| Crystal | System | Functional | Nuclear quadrupole coupling constant (NQCC) of gallium-69 [MHz] | Local spin population from Voronoi analysis [electrons] |
|---|---|---|---|---|
| gallium(III) nitride | N self-interstitial, charge +2, spin 1/2, about C1 symmetry, nucleus: Ga with 4 N at 1.92 to 1.95 Å, 5.38 Å from the atom with the most spin | PBEsol on HSE06 geometries | -9.92 | 0.004 |